Computed values

Formula, Method, Self-trapped electron level depth (ab initio polaron equations) [eV], Maximum atomic displacement around the self-trapped electron [angstrom], √⟨r²⟩ of the electron polaron wavefunction [angstrom], Stabilisation energy for electron self-trapping in the polaron-equation approach [eV], Hole polaron level above the valence band maximum (polaron equations) [eV], max. atomic displacement around the STH [angstrom]
scheelite-type HfGeO4, PBEsol, 1.68, 0.120, 2.8, 0.41, 1.41, 0.13